Simulation summary

gaseous FeCl (name: iron monochloride) was studied in G0W0@ωB97X-D3(BJ)//ωB97X-D3(BJ) (remark: not checked against measurements; a ground state's spin is unsure), where its binding energy of occupied level 7, counted from the highest, with levels of like energy grouped equals 13.4 eV, its binding energy of occupied level 8, counted from the highest, with levels of like energy grouped equals 14.4 eV, its binding energy of occupied level 9, counted from the highest, with levels of like energy grouped equals 15.1 eV, its binding energy of occupied level 10, counted from the highest, with levels of like energy grouped equals 15.4 eV and its binding energy of occupied level 11, counted from the highest, with levels of like energy grouped equals 24.0 eV. initially bare rutile GeO2(110), after replacing 3.7 O per nm² by S (1.07 nm² cell) was studied in r²SCAN+rVV10 (remark: a rebuilt layer, which a real surface needn't reach; sensitive to the slab's thickness), where its avg. Bader partial charge prior to modification, surface Ge binding 1 added S equals 2.53 e, its mean Bader charge of surface Ge bonded to 1 added S, after modification equals 2.30 e, its mean interatomic distance, prior to modification, along the Ge–O back bonds that stay intact, for surface Ge binding 1 added S equals 1.849 Å and its dbb(Ge–O), mean over intact back bonds, after modification, surface Ge bonded to 1 added S equals 1.878 Å. Within r2SCAN, S_Sb substitutional defect at a 30° Shockley partial with Ga core in GaSb in No. 216 (Burgers vector 1/6⟨112⟩, line along ⟨110⟩, glide plane (111), core structure: glide set, with its core atoms paired along the line, one defect per 17.3 Å of line) is found to have a d_min(S–X) in bulk, X = any neighboring atom, charge state +1 of 2.54 Å and a Löwdin partial charge of S in the bulk for the +1 charge state of -0.11 e. A free-standing 1.11 nm thick (001) film of Al3Hf in I4/mmm (D022 structure, 5 atomic layers, both faces Al-terminated) was studied in PBEsol + non-self-consistent spin-orbit coupling on rescaled r²SCAN geometries, where its density of states at the Fermi level equals 0.363 states/(eV atom). Within DD-r²SCAN, a Hg(In) center in bixbyite In2O3 in No. 206 (In site with O coordination number 6 and average bond distance 2.19 Å, supercell moment 0 μB for charge +1, 1 μB for charge 0) (remark: a lower electronic state was found; from an extrapolated curve; such barriers missed their lab check, and real ones can be far lower) is found to have a height of the crossing point above the initial-state minimum in the configuration coordinate diagram, electron capture at q = +1 of 0.28 eV. RuHCl3(ads) → RuCl3(ads) + H(ads) on RuAl(110) with mixed Al/Ru termination was studied in r²SCAN+rVV10//rev-vdW-DF2 (remark: this method puts whole depositions too far uphill; the slab's lower magnetic state isn't used), where its energy of reaction with all species adsorbed separately equals 0.03 eV. A C(O)-C(O) pair in polar orthorhombic HfO2 in No. 29 (charge +1, spin 1/2, on the O site with 4 Hf at a mean 2.18 Å and the O site with 4 Hf at a mean 2.18 Å, about C1 symmetry, nucleus: Hf with 6 O at 2.02 to 2.26 Å and 1 C at 2.43 Å, 2.43 Å from the atom with the most spin) was studied in HSE06 (remark: hardly checked against measurements for such a metal; the electron may be partly the host's own; the orbital term is left out, and may be large; the isotropic part lacks core polarization), where its smallest-magnitude principal value of the ¹⁷⁷Hf hyperfine tensor equals -11.3 MHz, its principal component of A(¹⁷⁷Hf) with the second-largest magnitude equals -12.0 MHz and its ¹⁷⁷Hf HFC principal value Aii (greatest in magnitude) equals -13.2 MHz. Within r²SCAN ΔSCF, As on Ga's site next to S on As's site in zinc-blende GaAs in F-43m (charge +1, atom: Ga with 1 S at 2.36 Å and 3 As at 2.42 to 2.46 Å, 2.4 Å from the defect) (remark: such values missed their lab check, which had only other elements; one k-point can split like atoms by about 0.3 eV) is found to have a Ga 2p XPS chemical shift relative to the defect-free host of 0.45 eV, an initial-state term of ΔEB(Ga 2p) (defective minus perfect crystal) of 0.38 eV and a core-hole screening component of the gallium 2p XPS chemical shift vs. the defect-free crystal of 0.07 eV. Within HSE06-D3(BJ)//r²SCAN+rVV10, the reaction O-Ti(OiPr)3* → O-TiH(OiPr)2* + Me2C=O (β-hydride elimination; following O-H* + Ti(OiPr)4 → O-Ti(OiPr)3* + iPrOH; the grafted Ti is bonded to one O and one OH of the surface) on hydroxylated anatase TiO2(001) (4.7 terminal OH nm⁻²) (1.28 nm² slab cell) (remark: not checked against measurements; the saddle may be that of another motion) is found to have an energy barrier of 2.28 eV and a reverse reaction barrier relative to the adsorbed product state of 0.26 eV. An O atom (bonded to 3 In; 3.75 Å from the defect) at interstitial H (charge -1; as a hydroxyl; nearest metals In at 2.3 Å, In at 2.4 Å, In at 2.7 Å, In at 2.9 Å and In at 2.9 Å) in a-In-Ga-O (cation ratio In:Ga = 3:1) was studied in r2SCAN (remark: not checked against measurements; a learned potential made the glass; metals trap two of the electrons, and in HSE06 such forms are almost never as stable as charge +1; without the cell's charged background, about 0.2 eV higher per unit of positive charge; with the core hole its sign may differ), where its initial-state O 1s core-level shift (CLS) from the mean O binding energy in the defect-free film equals -0.06 eV and its initial-state ΔBE(O 1s) vs. the same atom without the defect equals 0.01 eV. a ferroelectric Pca2_1 ZrO2(001) film sandwiched between Zr-terminated ZrN(111) electrodes under short-circuit conditions (NaCl-type ZrN strained onto a film of 8 cation planes, sharp-interface monodomain model, polarization relative to the cubic CaF₂-type structure) was studied in RPBE on r²SCAN+rVV10 geometries (remark: the same calculation in HSE06 missed its lab check; the electrode is strained by up to 6.2%; a band edge is near the Fermi level in r2SCAN+rVV10, so carriers may spill into the film; electrons in the film probably pin an interface's barrier), where its EC − EF at the interface that the polarisation points away from equals 0.67 eV and its electron Schottky barrier height with polarization pointing toward the interface equals 0.13 eV. polar orthorhombic (Pca21) Hf0.5Zr0.5O2 with Ho on 6.25% of the cation sites and compensating vacancies on 1.56% of the O sites (stress-free, one quasi-random Hf15Zr15Ho2O63 cell, lowest unconstrained path found for polarization reversal in 32 formula units) was studied in LDA (remark: not checked against measurements), where its activation barrier for ferroelectric switching equals 34.1 meV per formula unit. Within rev-vdW-DF2, the band of the antisymmetric Si-O stretch of O bonded to two Si (one mode per cell) at the reacting site after the step O-H* + SiMe3(NC4H8) → O-SiMe2(NC4H8)* + CH4 on OH-terminated α-cristobalite SiO2(101) with 4.9 single Si-OH groups per nm² (lateral cell size 1.6 nm²) (remark: the product may have lower forms) is found to have a d_avg of the bonds involved in the stretching mode of 1.633 Å. Within r²SCAN with a full core hole, an O atom (neighbours Zn at 1.95 Å (which has 4 O), Zn at 1.98 Å (4 O), In at 2.17 Å (5 O), In at 2.21 Å (6 O)) in amorphous In-Zn oxide (In:Zn = 1:1) (defect-free, quenched sample 7, 1 eV broadening, energy scale calibrated to ZnO's measured peak) (remark: such values missed their lab check; a learned potential made the glass) is found to have a photon energy at which the O K-edge absorption cross section first reaches 0.25 Mb of 531.74 eV, a center of mass of the O K-edge XAS spectrum between 528 and 548 eV of 538.32 eV, an O K-edge XAS peak position (1st of 2 peaks) of 533.9 eV and an energy of the 2nd of 2 peaks in the O K-edge XANES of 537.4 eV. an unsupported (0001)-oriented slab of 6 cation layers from the P-3m1 hexagonal polymorph of La2O3 (1 aluminum in place of lanthanum per 53 Å² cell, second cation layer, clean surfaces, 2×2, Miller indices from a 3.9×3.9×6.1 Å cell) was studied in one-shot HSE06 on r²SCAN+rVV10 orbitals and geometries (remark: not checked against measurements), where its solution energy (taking up corundum and giving off hexagonal La2O3) equals 1.082 eV per Al. Within optB88-vdW//rev-vdW-DF2, the bond-breaking step H2O* → OH* + hydrogen adatom on molybdenum (321) with a preadsorbed CH2CHCH2 density of 2.7 nm⁻² (simulation cell of 1.11 nm² in the surface plane) (remark: the same calculation in rev-vdW-DF2 missed its lab check on clean surfaces' barriers) is found to have an Ea,rev (from separately adsorbed products) of 1.97 eV and a coverage-induced shift of the transition-state energy from its clean-surface value, both relative to the gas phase of 0.17 eV. SiH2CH3(ads) on Mo3Si(110) with Si termination and a precoverage of 8.9 Si/nm² (simulation cell of 1.35 nm² in the surface plane) was studied in RPBE//rev-vdW-DF2 (remark: the same calculation in rev-vdW-DF2 missed its lab check on clean surfaces), where its formation energy relative to CH4(g), SiH4(g) and H2(g) equals -0.07 eV and its change in adsorption energy relative to the clean surface (positive = weaker binding) equals 0.33 eV. Within rev-vdW-DF2, atomic H coadsorbed with 1.8 preadsorbed CH2CHCH2 per nm² on Ir(211) (simulation cell of 1.09 nm² in the surface plane) is found to have an adsorbate net charge from Bader charge analysis of -0.17 e, an adsorption-induced work function change of 0.15 eV and a highest harmonic wavenumber of the adsorbate of 1391 cm-1. A Pt(Si)-Ga(Si) pair in Si (charge 0, spin 1/2, about Cs symmetry, nucleus: Pt with 3 Si at 2.33 to 2.35 Å and 1 Ga at 2.50 Å, part of the defect and with the most spin) was studied in HSE06 (remark: transition-metal guests' couplings missed their lab check; much of the isotropic part may be the PAW potential's error; the orbital term is left out, and may be large), where its isotropic ¹⁹⁵Pt hyperfine coupling constant A_iso equals -345 MHz. Within r2SCAN, a Ga atom (bonded to 4 O; 3.51 Å from the defect) at an O vacancy (charge 0; the missing O was bonded to 3 Ga; nearest metals Ga at 1.5 Å, Ga at 1.9 Å, Ga at 2.2 Å, Ga at 3.1 Å and Zn at 3.4 Å) in a-Ga-Zn-O (cation ratio Ga:Zn = 2:1) (remark: not checked against measurements; a learned potential made the glass; includes a lasting rearrangement of the glass; with the core hole its sign may differ) is found to have an initial-state Ga 1s core-level shift (CLS) from the mean Ga binding energy in the defect-free film of 0.43 eV and an initial-state ΔBE(Ga 1s) vs. the same atom without the defect of 0.14 eV. The reaction Si-O + HBr → Si-Br + H-O of one molecule with one Si-O bond in Hf2Si2O5N2 in the amorphous state (for one 1.61 Å Si–O bond selected for low transition-state energy, attacked Si coordinated by 3 O and 1 N, leaving O by 2 Si, Si–O–Si angle 176°) was studied in rev-vdW-DF2 on r²SCAN+rVV10 geometries (remark: not checked against measurements; a learned potential made the glass; other bonds change too; the search is unsure in glasses with a metal), where its pre-reactive complex energy relative to the separated reactants (free molecule and empty glass) equals 0.64 eV. Within LAK on r²SCAN geometries, an O atom (bonded to 2 In and 1 Ga; 2.80 Å from the defect) at an O vacancy holding one H (charge +1; as H on metal; the missing O was bonded to 3 Ga; nearest metals Ga at 1.6 Å, Ga at 2.8 Å, Ga at 2.9 Å, In at 3.1 Å and Ga at 3.5 Å) in a-In-Ga-O (cation ratio In:Ga = 1:2) (remark: such values missed their lab check; a learned potential made the glass; the sign means little, as η is near 1) is found to have a ¹⁷O quadrupole coupling C_Q (eQV_zz/h) of -3.82 MHz. Ti on Si's site next to interstitial O in 4H-SiC in P63mc (in its lowest form at each charge) was studied in r2SCAN (remark: not checked against measurements), where its lowest diagonal component of the elastic dipole tensor in its principal axes, for charge state +1 and a Fermi level at the valence band edge (positive if it swells the crystal) equals 4.0 eV, its elastic dipole P_mid (intermediate eigenvalue, positive for outward expansion of the crystal), charge +1, EF = VBM equals 20.1 eV and its highest principal component of the elastic dipole tensor, P_max (charge state +1, Fermi level at the valence band maximum, positive for expansion of the host) equals 37.7 eV. Si–O bond scission of SiF2–O by HF together with the H3O⁺ cation in water, cyclic SiF2O(SiH2O) (cluster model for strained SiO2) (1 M pre-complexed etchant, +3 explicit H2O, associative route) was studied in ωB97M-V/C-PCM//B3LYP-D4 (remark: this method missed its lab check; rough, as its top isn't a saddle), where its ΔG‡ at 25 °C (maximum rise in G from the reactants or any prior minimum) equals 38.8 kJ/mol and its log10 of the per-bond transition state theory rate in s⁻¹ at 25 °C with 1 M preformed etchant complex equals 6.0.